{"formula": "SrCa2Ga2", "sg": "I4/mmm", "case": "(100) surface, 9.7 Å film", "xc": "HSEsol", "calculated Eg [eV]": 0.00}